DFT results

Q: What does r²SCAN give for the hexagonal N6 Ta5(10-12) surface in #193?
A: The work function φ is 3.36 eV.

Task: estimate the r²SCAN result for the hexagonal Be3 Mn1(11-20) surface in #194.
Answer: work function φ 4.63 eV

Task: estimate the r²SCAN result for the rhombohedral K1 S2 Zr1(0001) surface in #166.
Answer: work function φ 2.19 eV

Q: What does r²SCAN give for the orthorhombic Al1 B4 Dy1(011) surface in #55?
A: The work function φ is 3.78 eV.

Q: What does r²SCAN give for the (110) surface of Mg3Pt3Ge4 in Im-3m?
A: The work function φ is 3.86 eV.

Q: What does r²SCAN give for the hexagonal Ru3 W1(10-13) surface in #194?
A: The work function φ is 4.47 eV.

Task: estimate the r²SCAN result for the L10 CoPt(101) surface in #123.
Answer: work function φ 5.06 eV

Task: estimate the r2SCAN+rVV10 result for the tetragonal Ge1 P1 Sb1 Sn1(210) surface in #99.
Answer: work function φ 4.70 eV

Q: What does r²SCAN give for the (01-11) surface of Ca9In3O2 in P-3m1?
A: The work function φ is 3.01 eV.

Q: What does r2SCAN+rVV10 give for the (20-21) surface of TiTa2 in P-3m1?
A: The work function φ is 3.74 eV.

Task: estimate the r²SCAN result for the tetragonal Mo3 Ta1(104) surface in #129.
Answer: work function φ 4.54 eV

Task: estimate the r²SCAN result for the cubic SrNbO3(211) surface.
Answer: work function φ 2.93 eV